At the PBE level, Hf2ZrTiO8 (Amm2) (remark: doubtful) shows a conduction-band effective mass of 2.42 mₑ. At the LAK level, AsCa₂H (P6̄m2) (at a pressure of 6 GPa) shows a conduction-band effective mass of 1.45 mₑ. According to PBEsol, ordered Sn₀.₇₅Si₀.₂₅O₂ (P2) (+3% axial strain in the [100] direction) has a conduction-band effective mass of 0.21 mₑ. At the PBE+U level, SrPbTi2O6 (Imm2) (+1.5% uniaxial strain along [001]) shows a conduction-band effective mass of 0.91 mₑ.